We ran r2SCAN+rVV10 on a sheet of In4Se3S (Pm) (2 layers) (remark: doubtful) and found that its ionization energy is 6.08 eV.
When Ba2PbRuO6 (I4/m) is calculated with PBEsol, the density of states within about 0.4 eV of the Fermi level is 0.336 states/eV per atom, the spin polarisation near the Fermi level is 28.90 % and the largest spin moment on one atom is 1.441 μB.
When a (101)-oriented surface of CoCuSn4 (#123) (7.2 Å slab) is calculated with HSE12s (remark: doubtful: the cells may be in different spin or electronic states, so their differences needn't come from the stated change), the work function is 4.55 eV.
When substitutional magnesium on the gold site in FrAu3Se2 (#164) (site fraction 1/18) is calculated with r2SCAN, the substitution energy is 0.14 eV.
We ran HSE06 on the (100) surface of MnCo4Ni8 (C2/m) (3.9 Å film) and found that its work function is 3.83 eV.
We ran PBEsol on substitutional tantalum on the zirconium site (12-fold site) in Zr5Te4 (#87) (doped with 6.67% tantalum) and found that its density of states within about 0.4 eV of the Fermi level is 0.582 states/eV per atom.
When a neutral oxygen-site vacancy (site 7 of 9) in K3TaNb2O9 (#6) (30-atom simulation cell) is calculated with r2SCAN+rVV10 (remark: doubtful: the moment doesn't fit the electron count, so bands are partly filled on this k-mesh), the net spin moment of the cell is 1.375 μB and the largest spin moment on one atom is 0.226 μB.
When a neutral Zr-on-Tl antisite in TlCuZrSe3 (Cmcm) (36-atom cell, from the pure elements) is calculated with LDA (remark: doubtful: it includes the strain energy of another functional's geometry), the formation energy is -0.22 eV.
We ran r2SCAN+SOC on Br substituting for Te in La2BiTe (R-3m) (1 in 7) and found that its density of states within about 0.4 eV of the Fermi level is 0.507 states/eV per atom.
When a (100)-oriented surface of Nb2S (#129) (5.0 Å slab) is calculated with r2SCAN, the mean distance to the nearest neighbour is 2.466 Å, the distance between the film's outermost nuclei is 3.669 Å and the shortest distance between two atoms is 2.383 Å.
We ran r2SCAN+rVV10 on a (010)-oriented surface of FeCo5Al6 (#65) (12.0 Å slab) and found that its surface energy is 2.88 J/m².
We ran HSE06 on a (110)-oriented surface of CaLaPdAu (#216) (5.1 Å slab) and found that its calculated band gap is 0.00 eV.
We ran LDA on substitutional arsenic on the titanium site in TiSi2 (#153) (site fraction 1/9) and found that its density of states within about 0.4 eV of the Fermi level is 0.421 states/eV per atom.
When TaRhCu4 (#216) is calculated with rev-vdW-DF2, the calculated band gap is 0.00 eV.
We ran r2SCAN on a neutral Ti-on-V antisite in TiVO3 (R32) (40-atom cell) (remark: not the ground state) and found that its density of states within about 0.4 eV of the Fermi level is 0.271 states/eV per atom, its spin polarisation near the Fermi level is -35.32 %, its net spin moment of the cell is 13 μB and its largest spin moment on one atom is 1.837 μB.
We ran r2SCAN on a (001)-oriented surface of Mn2Ni4Zn3 (#12) (22.1 Å slab) and found that its work function is 4.25 eV.
We ran HSE06 on Ni substituting for Zn in ZnIn2S2Se2 (P1) (1 in 5) and found that its calculated widest gap near the Fermi level is 2.192 eV, its calculated gap between filled and empty levels is 2.192 eV, its net spin moment of the cell is 2 μB and its largest spin moment on one atom is 1.548 μB.
We ran r2SCAN on NbP4 (C2/c) and found that its mean distance from Nb to its 6 nearest neighbours is 2.514 Å.
We ran MS-B86bl on a neutral titanium antisite on the zirconium site in ordered Zr0.5Ti0.5N (#141) (32-atom simulation cell) and found that its density of states within about 0.4 eV of the Fermi level is 0.423 states/eV per atom.
We ran HSE06 on MgZnCd4S2Se4 (#8) and found that its volume is 26.3 Å³ per atom.
When a neutral manganese antisite on the sulfur site in Zr6MnS2 (#157) (27-atom simulation cell) is calculated with HISS (remark: doubtful), the net spin moment of the cell is 10.89 μB.
When substitutional bismuth on the antimony site in Mg2InSbN4 (#31) (site fraction 1/4) is calculated with LDA (remark: doubtful: it includes the strain energy of another functional's geometry), the substitution energy is 1.87 eV.
We ran r2SCAN on a (10-10)-oriented surface of YPd2Si (#194) (3.7 Å slab) and found that its surface energy is 1.77 J/m².
We ran HISS on a (100)-oriented surface of RuCo2Ni2 (#12) (3.6 Å slab) (remark: doubtful: it includes the strain energy of another functional's geometry) and found that its surface energy is 1.87 J/m².